r2SCAN on HSE06 geometries predicts that Al-site Ge complexed with Al-site Ge (Ge_Al–Ge_Al) in alpha-Al2O3 [R-3c, #167] (charge +1, spin 1/2, about C3 symmetry, nucleus: O with 4 Al at 1.85 to 1.97 Å, 4.19 Å from the atom with the most spin, mean of 3 alike) (remark: this charge is never the stable one) has an electric quadrupole interaction constant eQV_zz/h of O-17 of 2.12 MHz and a Voronoi spin population of the atom of 0.004 electrons.
r2SCAN on HSE06 geometries gives O-site N complexed with Ge-site Y (N_O–Y_Ge) in alpha-quartz GeO2 (charge 0, spin 1, about C1 symmetry, nucleus: O with 2 Ge at 1.75 Å, 3.17 Å from the atom with the most spin) an electric quadrupole interaction constant eQV_zz/h of O-17 of -7.21 MHz and a Voronoi spin population of the atom of 0.011 electrons.
r2SCAN on HSE06 geometries gives Si on Hf's site next to a vacancy of O in HfO2 [Pca21] (charge +1, spin 1/2, on the O site with 4 Hf at a mean 2.18 Å, about C1 symmetry, nucleus: O with 4 Hf at 2.12 to 2.32 Å, 4.11 Å from the atom with the most spin) (remark: the electron may be partly the host's own; the sign means little, as η is near 1) an electric quadrupole interaction constant eQV_zz/h of O-17 of -1.16 MHz.
r2SCAN on HSE06 geometries gives Hf-site vanadium in HfSiO4 [I41/amd, #141] (charge -1, spin 1, about Cs symmetry, nucleus: O with 1 Si at 1.62 Å, 1 V at 2.10 Å and 1 Hf at 2.22 Å, 2.1 Å from the atom with the most spin, mean of 2 alike) (remark: the sign means little, as η is near 1) an electric quadrupole interaction constant eQV_zz/h of O-17 of 3.24 MHz.
HSE06 hybrid DFT predicts that Rh on Hf's site in HfZrO4 [Pc] (polar orthorhombic phase, Hf and Zr in alternate (001) planes, charge 0, spin 1/2, about C1 symmetry, nucleus: O with 1 Hf at 2.02 Å and 2 Zr at 2.02 to 2.13 Å, 2.81 Å from the atom with the most spin) (remark: the sign means little, as η is near 1) has an electric quadrupole interaction constant eQV_zz/h of O-17 of 0.75 MHz and an asymmetry parameter η of 0.95.
r2SCAN on HSE06 geometries predicts that interstitial K in α-quartz SiO2 [P3221] (charge 0, spin 1/2, about C1 symmetry, nucleus: O with 2 Si at 1.60 to 1.75 Å and 1 K at 2.76 Å, 1.75 Å from the atom with the most spin) (remark: this charge is never the stable one) has an electric quadrupole interaction constant eQV_zz/h of O-17 of -3.75 MHz and a Voronoi spin population of the atom of 0.131 electrons.
r2SCAN on HSE06 geometries gives Zr-site Os (Os_Zr) in monoclinic ZrO2 (charge -1, spin 1/2, about C1 symmetry, nucleus: O with 3 Zr at 2.14 to 2.28 Å and 1 Os at 2.16 Å, 2.16 Å from the atom with the most spin) an electric quadrupole interaction constant eQV_zz/h of O-17 of -2.61 MHz and a Voronoi spin population of the atom of 0.025 electrons.
r2SCAN on HSE06 geometries gives O-site N complexed with O-site N (N_O–N_O) in bixbyite Y2O3 (charge -1, spin 1/2, about C2 symmetry, nucleus: O with 4 Y at 2.25 to 2.32 Å, 2.99 Å from the atom with the most spin, mean of 2 alike) (remark: this charge is never the stable one) an electric quadrupole interaction constant eQV_zz/h of O-17 of -0.93 MHz and a Voronoi spin population of the atom of 0.007 electrons.